Simulation summary

When CoAl [R-3m] (-0.5% biaxial strain in the (0001) plane) is calculated with DFT-PBE, the net spin moment is 0.67 Bohr magnetons per atom. We ran DFT-PBE on V3InO6 [#146] (in the ferromagnetic phase) and found that its net spin moment is 0.20 Bohr magnetons per atom. When MoTa2VO8 [#8] (under biaxial strain of +0.5% in the (001) plane) is calculated with DFT-PBE, the net spin moment is 0.25 Bohr magnetons per atom. When MnVBi2 [#164] is calculated with DFT (LDA), the net spin moment is 1.25 Bohr magnetons per atom. When TiHf2NbO8 [Pmmm] (+1.2% biaxial strain in the (100) plane) is calculated with DFT-PBEsol, the net spin moment is 0.03 Bohr magnetons per atom. We ran DFT-PBE on TiCrO3 [R3c] and found that its net spin moment is 0.40 Bohr magnetons per atom. We ran rSCAN on Fe2CoPd [#187] and found that its net spin moment is 2.01 Bohr magnetons per atom. When MnCoB [#62] (lattice parameters set to MnCoP values) is calculated with DFT (LDA), the net spin moment is 1.21 Bohr magnetons per atom. When TiCr3S6 [#146] is calculated with DFT (LDA), the net spin moment is 0.20 Bohr magnetons per atom. When CrCo2BSi [Cmcm] is calculated with DFT-PBE, the net spin moment is 0.00 Bohr magnetons per atom. When TiTaO4 [#30] (lattice parameters set to ScTaO4 values) is calculated with DFT-PBEsol, the net spin moment is 0.17 Bohr magnetons per atom. We ran DFT-PBEsol on RuCoNi [#12] (+3% strain along the [010] axis, no transverse cell relaxation) and found that its net spin moment is 0.58 Bohr magnetons per atom. When EuZnF4 [#63] is calculated with PBE+U, the net spin moment is 1.17 Bohr magnetons per atom. When MnFe3 [#123] is calculated with DFT (LDA), the net spin moment is 1.75 Bohr magnetons per atom. We ran WC on RuCo [Cmmm] and found that its net spin moment is 1.17 Bohr magnetons per atom. We ran LDA (VWN) on TiRhCoAl [#47] and found that its net spin moment is 0.06 Bohr magnetons per atom. We ran DFT (LDA) on CrN [#139] (under biaxial strain of +2.4% in the (001) plane) and found that its net spin moment is 0.00 Bohr magnetons per atom. We ran DFT-PBEsol on NaLiMn2O4 [#3] (uniaxially strained by -2% along [001]) and found that its net spin moment is 0.00 Bohr magnetons per atom. We ran DFT-PBE on CaMn2Ge2 [#139] and found that its net spin moment is 0.89 Bohr magnetons per atom. When Bi2RuFeO6 [#146] is calculated with vdW-DF-C09 (remark: not the ground state), the net spin moment is 0.39 Bohr magnetons per atom. When spinel Co3O4 (at p = 3 GPa) is calculated with DFT-PBEsol, the net spin moment is 0.00 Bohr magnetons per atom. We ran DFT-PBEsol on CoPdNi [P3m1] (-3% biaxial strain in the (11-20) plane) and found that its net spin moment is 0.89 Bohr magnetons per atom. When RbK2VO4 [P-1] is calculated with PBE+U, the net spin moment is 0.00 Bohr magnetons per atom. We ran AM05 on an isolated sheet of RuFeCl6 and found that its net spin moment is 0.73 Bohr magnetons per atom. We ran PBE+U on CsGd2CuS4 [#63] and found that its net spin moment is 0.00 Bohr magnetons per atom. We ran DFT-PBEsol on an isolated sheet of SbVTe4 and found that its net spin moment is 0.16 Bohr magnetons per atom. We ran DFT-r2SCAN on FeMo [Pm-3m] and found that its net spin moment is 1.07 Bohr magnetons per atom. When RbTl7Mn2O6 [#12] is calculated with DFT-r2SCAN, the net spin moment is 0.00 Bohr magnetons per atom. We ran DFT-HSE06 on KAgVF6 [#216] and found that its net spin moment is 0.11 Bohr magnetons per atom. We ran PBE+U on RbCdNiF6 [#74] and found that its net spin moment is 0.00 Bohr magnetons per atom. We ran AM05 on CdMnO2 [R-3m] and found that its net spin moment is 1.24 Bohr magnetons per atom. We ran PBE+U on EuIr3Ga2 [#191] and found that its net spin moment is 1.16 Bohr magnetons per atom.